Computed values

| compound | system | method | remark | common logarithm of the net per-site reaction rate in s⁻¹ at 150 °C, competition from other reactions ignored | common logarithm of the net per-site reaction rate in s⁻¹ at 250 °C, competition from other reactions ignored | common logarithm of the net per-site reaction rate in s⁻¹ at 350 °C, competition from other reactions ignored |
|---|---|---|---|---|---|---|
| methylated amorphous SiO2 with 2.8 Si-CH3/nm² and 1.4 OH/nm² (model of SiOCH) | reaction O-H* + Ru(acac)2(CO)2 → O-Ru(acac)(CO)2* + Hacac (Ru(acac)2(CO)2 = bis(acetylacetonato)dicarbonylruthenium) at a full inhibitor layer of bis(dimethylamino)dimethylsilane (bound by SiMe2(NMe2)2 + H* → SiC4H12N* + C2H7N; 0.7 per nm²), in-plane cell area 1.45 nm², pressure of the gas 10 Pa | transition-state theory on ωB97M-V//r²SCAN+rVV10 | not checked against measurements; from a constrained structure, not a true saddle; one patch of a glass that a learned potential made; the slab may have a lower form; with estimated vibrations | -15.3 | -11.9 | -9.6 |